Simulation summary

Compound	Case	Theory	Remark	Result
Si(001)-(2×1):H with one Sn atom in the nearest like top-layer position not directly bonded to the reaction site, which is itself not part of the H coverage	reaction Cl* + H* → HCl(g) (recombinative desorption) at the two atoms of one dimer (Si-Cl and Si-H), lateral cell area of 2.36 nm²	rev-vdW-DF2//r2SCAN+rVV10	not checked against measurements	reaction energy including product desorption 2.81 eV
reaction RuI* → Ru* + I* on Ru/Si-terminated CsCl-type RuSi(110)	-	rev-vdW-DF2	this method puts whole depositions too far uphill	reaction energy with each species adsorbed separately 0.35 eV
4H-SiC (0001) surface with all dangling bonds capped by H	reaction SiH2(g) + H* → SiH3* (insertion in a surface bond) at a surface Si atom, lateral cell area of 0.98 nm²	HSE06-D3(BJ)//r2SCAN+rVV10	not checked against measurements; a structure isn't fully relaxed	ΔE_rxn from the separated reactants to the product -1.10 eV
a-HfO2 slab with 6.7 surface OH per nm²	reaction [C2H5O]* + HfCp(NMe2)3 → NMe2* + [C2H5O]Hf(C5H5)(NMe2)2 (HfCp(NMe2)3 = (cyclopentadienyl)tris(dimethylamido)hafnium) at a full inhibitor layer of ethanol (bound by EtOH + OH* → C2H5O* + H2O; 5.9 per nm²), less one molecule per cell,, slab cell with a surface area of 1.19 nm²	HSE06-D3(BJ)//r2SCAN+rVV10	not checked against measurements; one patch of a glass that a learned potential made; other bonds change too; the separated products may be too high	ΔE, separated reactants → separated products 0.27 eV
amorphous Al2O3 with 7.2 OH per nm²	reaction O-H* + MoCp2H2 → O-MoH2(C5H5)* + CpH (MoCp2H2 = bis(cyclopentadienyl)dihydridomolybdenum), 1.11 nm² cell	HSE06-D3(BJ)//r2SCAN+rVV10	not checked against measurements; one patch of a glass that a learned potential made; the slab has a lower form	reaction energy from the separated reactants to the adsorbed products 0.03 eV; ΔE, separated reactants → separated products 0.65 eV; reaction energy for desorption of the gaseous product 0.62 eV
bare Mo(110)	reaction HfCp(OMe)3 → Hf(OMe)3* + C5H5* (HfCp(OMe)3 = (cyclopentadienyl)trimethoxohafnium), 1.12 nm² cell	optB88-vdW//r2SCAN+rVV10	not checked against measurements	reaction energy from the separated reactants to the adsorbed products -3.19 eV
reaction AlH(CH3)2* → Al(CH3)2* + H* on Al-terminated θ-CuAl2(001) precovered with 2.2 acac per nm²	1.83 nm² cell, acac: acetylacetonate	r2SCAN+rVV10//rev-vdW-DF2	this method puts whole depositions too far uphill; the surface itself rearranges; the layer rearranges into a lower form than its reference; the layer has a lower arrangement that the search missed	reaction energy with each species adsorbed separately -0.01 eV
cleavage of hydrogen from surface-bound CH3NCH2, with CH3NCH and H both staying adsorbed, on Al3Ti(110) terminated by aluminum	-	RPBE//rev-vdW-DF2	not checked against measurements	reaction energy with each species adsorbed separately 0.29 eV
elementary step Al(CH3CH(CH2)CH3)2(Me-amd)* → Al(CH3CH(CH2)CH3)2* + Me-amd* on the mixed Al/Rh termination of RhAl(110)	Me-amd: N,N'-dimethylacetamidinate	RPBE//rev-vdW-DF2	this method puts whole depositions too far uphill	reaction energy with each species adsorbed separately -0.52 eV
decomposition of the BO adsorbate to B and O adatoms on rhodium (111)	-	RPBE//rev-vdW-DF2	not checked against measurements	reaction energy with each species adsorbed separately 1.36 eV
a-TiO2 slab with 4.1 surface OH per nm²	reaction O-H* + HfCl4 → O-HfCl3* + HCl at a full inhibitor layer of 3-hexyne (bound by hexyne + H* → C6H11*; 2.7 per nm²), less one molecule per cell,, slab cell with a surface area of 1.46 nm²	r2SCAN+rVV10	not checked against measurements; one patch of a glass that a learned potential made; the separated products may be too high	ΔE, separated reactants → separated products -0.68 eV
dissociation of adsorbed Al(CH3)2BrCl into adsorbed Al(CH3)BrCl and CH3 on the Al-terminated Al3Ta(110) surface	-	r2SCAN+rVV10//rev-vdW-DF2	this method puts whole depositions too far uphill	reaction energy with each species adsorbed separately -0.48 eV
*SiH2Cl2 → *SiH2Cl + *Cl over W(110)	-	rev-vdW-DF2	not checked against measurements	reaction energy with each species adsorbed separately -0.81 eV
α-AlF3(01-12) at its fivefold site	ligand transfer F* + SiCl4 → Cl* + SiFCl3, which hands Cl to a top Al atom (originally bonded to 5 F), 1.92 nm² cell	RPBE//r2SCAN+rVV10	not checked against measurements; the ligand ends on another atom	E_rxn, isolated reactants to isolated products -0.05 eV; desorption energy of the gaseous reaction product -1.00 eV
H-elimination step cyclo[C(CH2CH3)CH2CH2CH2CH2CH2]* → cyclo[C(CH2CH3)CH2CH2CH2CH2CH]* + H* on an Ru(10-15) slab	-	RPBE//rev-vdW-DF2	not checked against measurements	reaction energy with each species adsorbed separately -0.70 eV
Si(100) (2×1) reconstructed surface with every dimer atom capped by one H	reaction Si-H* + HfI4 → Si-HfI3* + HI, slab cell with a surface area of 1.18 nm²	optB88-vdW//r2SCAN+rVV10	not checked against measurements	reaction energy from the separated reactants to the adsorbed products 0.75 eV; ΔE, separated reactants → separated products 1.10 eV; reaction energy for desorption of the gaseous product 0.35 eV